Simulation summary

According to DD-RSH-CAM, an erbium-on-boron substitution in zinc-blende BAs (remark: a charge may not be stable) has a max. stable charge state q of 2 e.
According to r2SCAN with HSE06 band edges, an indium-on-magnesium substitution in ordered Mg0.5Zn0.5O in No. 26 (chemically ordered alloy) (remark: a further charge may be stable; this method missed its lab check) has a max. stable charge state q of 1 e and a lowest stable charge state of 0.00 e.